crystal, space group, system, expt., theory, remark, result
CoOsF6, R-3, "(11-20) surface, 7.8 Å film", -, PBEsol, -, surface energy γ 0.91 J m-2
orthorhombic Al2In4B2Sb7As, Imm2, -, -, MACE-MPA-0 (machine-learned potential), -, Voigt–Reuss–Hill shear modulus 15.96 GPa; Young's modulus E in the Hill approximation 43.10 GPa; maximum zone-centre phonon frequency ω_max of the modelled cell 403.8 cm^-1; energy relative to the composition-weighted average of In2AlBAs4 and In2AlBSb4 in their Amm2 forms 36.00 meV atom⁻¹; Poisson's ratio ν_H in the Hill approximation 0.350; H_V (empirical estimate) 2.409 GPa
orthorhombic In3Te, Pnma, -, -, LDA, doubtful: it includes the strain energy of another functional's geometry, E_f -0.12 eV per atom
YCo2SiP, I4mm, -, -, LDA, -, mean density of states in a window of roughly ±0.4 eV centred on E_F 0.694 states/eV per atom; degree of spin polarisation around E_F 6.54 %; max. atomic spin moment m_s 0.190 μ_B
trigonal Pt2SnS4Se2, P3m1, "neutral S vacancy (VS) (site 2 of 4), calculated in a cell of 36 atoms", -, HSE06+D3, -, computed maximum gap around the Fermi energy 0.366 eV; computed HOMO-LUMO energy gap ΔE_HL 0.366 eV
tetragonal SnMg3Se4(1 0 0), I-42m, t_film = 12.3 Å, -, HSE06, -, valence band maximum below the vacuum level 5.97 eV
cubic Ba4As2S, Fd-3m, -, -, PET-OMat-S+D3(BJ) (machine-learned potential), -, volume per atom 43.4 Å³ per atom
tetragonal Ni4Pd4Rh(1 1 0), I4/mmm, t_film = 11.2 Å, -, HSE06, "doubtful: the cells may be in different spin or electronic states, so their differences needn't come from the stated change", work function φ 4.65 eV
monoclinic Pb4O2SBr2, C2/m, "2D sheet, layer count 2", -, r²SCAN+rVV10, -, hole effective mass (harmonic mean over directions) 1.087 m_e
tetragonal NbTi(1 1 0), I4/mmm, t_film = 11.4 Å, -, r²SCAN+SOC, -, surface energy γ 2.03 J m-2
tetragonal InK3Br4(1 0 0), I4/mmm, t_film = 6.5 Å, -, HSE06, -, computed smallest direct gap 3.909 eV
hexagonal Ni2Y2Te(11-20), P-6m2, t_film = 8.0 Å, -, LDA, doubtful: it includes the strain energy of another functional's geometry, surface energy γ 1.33 J m-2
tetragonal Co2Pt2SiGe, P4mm, "Ga substitutional on Si (GaSi), 1 out of 4", -, HSE03, -, mean density of states in a window of roughly ±0.4 eV centred on E_F 0.214 states/eV per atom; degree of spin polarisation around E_F -34.03 %; net spin magnetic moment per cell 8.832 μ_B; max. atomic spin moment m_s 1.656 μ_B
triclinic Bi2MnS4, P-1, "Al substitutional on Mn (AlMn) (site 2 of 2), 1 out of 4", -, r2SCAN, not the ground state, lattice constant a 3.958 Å; lattice parameter b 6.577 Å; lattice parameter c 13.68 Å; average distance from the dopant site to its 6 nearest neighbors 2.482 Å; ΔV_atom/V_atom -0.117 %
tetragonal Co9B2Ge4, I-42m, "neutral native B interstitial (B_i), calculated in a cell of 30 atoms", -, PBEsol, -, mean density of states in a window of roughly ±0.4 eV centred on E_F 0.876 states/eV per atom; degree of spin polarisation around E_F -10.37 %; net spin magnetic moment per cell 3.815 μ_B; max. atomic spin moment m_s 0.357 μ_B
orthorhombic Cu3InO2(1 1 0), Cmce, t_film = 6.9 Å, -, vdW-DF-cx, -, electron affinity 4.16 eV
hexagonal Ni2Ge, P63/mmc, -, "a = 3.95, c = 5.04 Å (NiAs type, composition may deviate from nominal)", r2SCAN, -, lattice constant a 3.980 Å; lattice parameter c 5.031 Å
hexagonal MoTiS4, P-6m2, -, -, MS2, "doubtful: the average over energy may be far from the value at the Fermi level itself, and can even change the other way", mean density of states in a window of roughly ±0.4 eV centred on E_F 0.253 states/eV per atom
tetragonal Pd3Te, I-4, -, -, r2SCAN, -, volume per atom 17.4 Å³ per atom
orthorhombic AgPdSc, Cmcm, -, -, SevenNet-0 (machine-learned potential), -, lowest q = 0 optical phonon frequency ν_opt (minus sign if imaginary) 51.27 cm^-1
orthorhombic Pd4Pt5(0 1 0), Immm, t_film = 4.1 Å, -, r2SCAN, -, surface energy γ 2.14 J m-2
tetragonal AuPtTi(1 1 0), P4/nmm, t_film = 9.5 Å, -, PBEsol, -, work function φ 4.81 eV
orthorhombic PtHfGe(0 0 1), Pnma, t_film = 15.3 Å, -, r²SCAN+rVV10, -, work function φ 4.35 eV
monoclinic BiSc2SbTe6, Pm, "2D sheet, layer count 2", -, rVV10, doubtful: the gap is so narrow that the bands may be crossed or inverted, computed smallest direct gap 0.136 eV